Computed values

[MACE-MPA-0 (machine-learned potential)] In3Ga2Sb5 [I-4m2]: VRH shear modulus G = 20.37 GPa, VRH-averaged elastic modulus E = 53.00 GPa, elastic stiffness c11 = 77.47 GPa, elastic stiffness c12 = 18.09 GPa, elastic stiffness c13 = 36.61 GPa, elastic stiffness c33 = 61.83 GPa
[GLLB-SC] 6H-ZnS [P63mc]: theoretical largest energy gap near the Fermi level = 3.560 eV, theoretical E_gap (HOMO-LUMO) = 3.560 eV; vs lab value: band gap = 3.84 eV (6H)
[DFT (r2SCAN)] HfTiGe4 [C2/m], (110) surface, 8.9 Å film (remark: doubtful: it includes the strain energy of another functional's geometry): surface energy σ = 1.1 J/m²
[HSEsol] Fe3Al2Ge [P63/mmc], (10-10) surface, 4.2 Å film (remark: doubtful: it includes the strain energy of another functional's geometry): surface energy σ = 1.7 J/m²
[r²SCAN+rVV10] stannite-type Cu2CdSiTe4, Pt substitutional on Cd, site fraction 1/4 (remark: doubtful: it includes the strain energy of another functional's geometry): substitution energy E_sub = 1.3 eV
[DFT (r2SCAN)] (11-20)-oriented Mg2LaAu4Zn surface [R-3m], film 6.8 angstroms in thickness: work function Φ = 3.9 eV
[r²SCAN-L] YbNi4P2 [P42/mnm] (remark: doubtful: it includes the strain energy of another functional's geometry): formation energy = -0.8 eV atom⁻¹
[DFT-LDA] HgZn3S3Te [P3m1] (remark: doubtful: it includes the strain energy of another functional's geometry): formation energy = -0.5 eV atom⁻¹